Calculations on a kink in a ledge lying along [011] on the (100) surface plane of metallic rhodium (Rh) in Fm-3m (non-reconstructed (11 -2 1) vicinal slab, 8.0 Å kink separation, 9.8 Å terrace width, mean for 8-coordinate rhodium atoms counting bonds up to 3.20 Å) with DFT (PBEsol) yield a displacement Δz from the ideal bulk site along the outward normal of the vicinal surface of -0.09 Å, a mean bond-length relaxation (d − d_bulk)/d_bulk of -1.2 % and a centre of the occupied d band (ε_d − E_F) of -2.42 eV.

Calculations on a kink in a close-packed, triangular-microfaceted step of type B bounding the (111) terrace of aluminium (Al) in Fm-3m (stepped and kinked (17 19 9) surface, not reconstructed, inter-kink distance = 12.8 Å, terrace width = 8.2 Å, at the Al site coordinated by 10 atoms within 3.41 Å) with DFT (PBEsol) yield a displacement Δz from the ideal bulk site along the outward normal of the vicinal surface of 0.18 Å and a mean bond-length relaxation (d − d_bulk)/d_bulk of 0.9 %.

Calculations on the (111) face of magnesium aluminium oxide (MgAl2O4) in Fd-3m (spinel structure, 18.7 Å slab, relaxed in the 1×1 cell, a corrugated cut whose sides interlock by 0.65 Å, with Mg outermost on one side and O on the other, on the side cut with O outermost, for the Mg atom 1.29 Å below the outermost atom) with DFT (r2SCAN) (remark: may depend on the slab's thickness) yield an outward displacement from the ideal bulk position of 0.29 Å, a lateral displacement relative to the bulk-terminated position of 0.14 Å, a q_Bader of 1.70 e, a shortest magnesium-oxygen distance of 1.963 Å and a magnetic moment on the atom of 0.00 μB.

With DFT (r2SCAN), we obtain for the (10-10) surface of Ti2AlN in P63/mmc (MAX-phase structure, 15.5 Å slab, relaxed in the 1×1 cell, a corrugated cut whose sides interlock by 0.86 Å, with Al outermost on both sides, for the outermost Al atom) an outward displacement from the ideal bulk position of -0.22 Å, a lateral displacement relative to the bulk-terminated position of 0.00 Å, a q_Bader of -0.71 e and a shortest aluminum-titanium distance of 2.808 Å.

With DFT (r2SCAN), we obtain for the (111) face of boron nitride (BN) in F-43m (B atom 1.99 Å below the topmost atom on the B-terminated side of a relaxed 18.8 Å thick (1×1) slab, other side N-terminated, cleaved between planes 1.56 Å apart) (remark: may depend on the slab's thickness; the slab has begun to turn into another phase) an outward displacement from the ideal bulk position of 0.00 Å, a lateral displacement relative to the bulk-terminated position of 0.00 Å, a q_Bader of 2.23 e, a shortest boron-nitrogen distance of 1.556 Å and a magnetic moment on the atom of 0.03 μB.

With DFT (r2SCAN), we obtain for the (100) face of zinc telluride (ZnTe) in F-43m (Te termination, Zn site 1.47 Å deeper than the outermost atom, 18.3 Å slab with Zn-terminated back face, cleaved at a 1.53 Å interplanar gap, geometry optimized with 1×1 periodicity) (remark: the clean faces are a reconstruction, which may need heat to form; may depend on the slab's thickness) an outward displacement from the ideal bulk position of 0.08 Å, a lateral displacement relative to the bulk-terminated position of 0.00 Å, a q_Bader of 0.56 e and a shortest zinc-tellurium distance of 2.613 Å.

With DFT (r2SCAN), we obtain for the (001) face of copper dialuminide (CuAl2) in I4/mcm (C16 structure, 16.8 Å slab, relaxed in the 1×1 cell, cut between atomic planes 1.20 Å apart, with Cu outermost on one side and Al on the other, on the side cut with Cu outermost, for the Al atom 1.19 Å below the outermost atom) an outward displacement from the ideal bulk position of 0.22 Å, a lateral displacement relative to the bulk-terminated position of 0.76 Å, a q_Bader of 1.11 e and a shortest aluminum-copper distance of 2.439 Å.

Calculations on the (100) surface of HfSi2 in Cmcm (C49 structure, axes c < a < b, 16.5 Å slab, relaxed in the 1×1 cell, a cut that shares one atomic plane's atoms between the two sides, with 1 Hf and 1 Si per cell outermost on one side and 1 Hf and 3 Si per cell on the other, on the side cut with 1 Hf and 3 Si per cell outermost, for the Si atom 2.49 Å below the outermost atom) with DFT (r2SCAN) (remark: r2SCAN probably overstates the clean faces' magnetism) yield an outward displacement from the ideal bulk position of 0.23 Å, a lateral displacement relative to the bulk-terminated position of 0.10 Å, a q_Bader of -0.44 e, a nearest-neighbour Si-Si distance of 2.362 Å and a magnetic moment on the atom of 0.00 μB.

Calculations on the (110) surface of CuBe in Pm-3m (17.0 Å slab, relaxed in the 1×1 cell, cut between atomic planes 1.89 Å apart, with Cu and Be outermost on both sides, for the Cu atom 1.89 Å below the outermost atom) with DFT (r2SCAN) yield an outward displacement from the ideal bulk position of -0.03 Å, a lateral displacement relative to the bulk-terminated position of 0.00 Å, a q_Bader of -1.42 e and a shortest copper-beryllium distance of 2.302 Å.

Calculations on the (10-10) face of hafnium(IV) selenide (HfSe2) in P-3m1 (1T polytype, selenium-terminated on both sides, 16.2 Å slab relaxed in a 1×1 cell, cut across a 1.08 Å interplanar gap, for the outermost Se atom) with r2SCAN+rVV10 yield an outward displacement from the ideal bulk position of 0.24 Å, a lateral displacement relative to the bulk-terminated position of 0.28 Å, a q_Bader of -0.96 e and a shortest selenium-hafnium distance of 2.549 Å.

Calculations on the (210) face of cobalt disilicide (CoSi2) in Fm-3m (15.4 Å fluorite-type slab, relaxed in 1×1, terminated by Co on one side and Si on the other after cleaving between planes 0.59 Å apart, Co-side surface, Si at 1.20 Å below the outermost atom) with DFT (r2SCAN) (remark: r2SCAN probably overstates the clean faces' magnetism) yield an outward displacement from the ideal bulk position of 0.09 Å, a lateral displacement relative to the bulk-terminated position of 0.23 Å, a q_Bader of 0.53 e and a shortest silicon-cobalt distance of 2.202 Å.

With DFT (r2SCAN), we obtain for the (111) face of GaNi in Pm-3m (Ga atom 1.51 Å below the topmost atom on the Ga-terminated side of a relaxed 16.6 Å thick (1×1) slab, other side Ni-terminated, cleaved between planes 0.83 Å apart) an outward displacement from the ideal bulk position of 0.16 Å, a lateral displacement relative to the bulk-terminated position of 0.00 Å, a q_Bader of 0.32 e and a shortest gallium-nickel distance of 2.435 Å.

Calculations on the (100) surface of Ni3Si in Pm-3m (L12 structure, 17.3 Å slab, relaxed in the 1×1 cell, cut between atomic planes 1.73 Å apart, with Ni and Si outermost on one side and Ni on the other, on the side cut with Ni outermost, for the Si atom 1.61 Å below the outermost atom) with DFT (r2SCAN) (remark: r2SCAN probably overstates the clean faces' magnetism) yield an outward displacement from the ideal bulk position of 0.05 Å, a lateral displacement relative to the bulk-terminated position of 0.00 Å, a q_Bader of 0.59 e, a shortest silicon-nickel distance of 2.362 Å and a magnetic moment on the atom of 0.01 μB.

Calculations on the (101) face of titanium monoaluminide (TiAl) in P4/mmm (CuAu-type (L1_0), slab thickness 15.6 Å, 1×1 in-plane periodicity, relaxed, separated at an interplanar spacing of 1.42 Å, Ti and Al outermost on each side, top-layer Al atom) with DFT (r2SCAN) (remark: r2SCAN probably overstates the clean faces' magnetism) yield an outward displacement from the ideal bulk position of -0.01 Å, a lateral displacement relative to the bulk-terminated position of 0.01 Å, a q_Bader of -0.67 e, a nearest-neighbour Al-Al distance of 2.758 Å and a magnetic moment on the atom of 0.00 μB.

Calculations on the (001) face of zirconium trialuminide (ZrAl3) in I4/mmm (D023 structure, 17.2 Å slab, relaxed in the 1×1 cell, cut between atomic planes 2.14 Å apart, with 1 Al per cell outermost on one side and 2 Al per cell on the other, on the side cut with 1 Al per cell outermost, for the Zr atom 0.08 Å below the outermost atom) with DFT (r2SCAN) (remark: r2SCAN probably overstates the clean faces' magnetism) yield an outward displacement from the ideal bulk position of -0.06 Å, a lateral displacement relative to the bulk-terminated position of 0.00 Å, a q_Bader of 0.80 e, a shortest zirconium-aluminum distance of 2.814 Å and a magnetic moment on the atom of 0.12 μB.

With DFT (r2SCAN), we obtain for the (011) face of platinum monosilicide (PtSi) in Pnma (MnP-type lattice, b < a < c, 15.4 Å slab in a relaxed 1×1 cell, cleavage between atomic planes with 1.03 Å separation, both surfaces ending in Si, the outermost Si) (remark: in r2SCAN the structure is unstable, or nearly so, even before it's strained) an outward displacement from the ideal bulk position of -0.09 Å, a lateral displacement relative to the bulk-terminated position of 0.23 Å, a q_Bader of 0.80 e and a shortest silicon-platinum distance of 2.476 Å.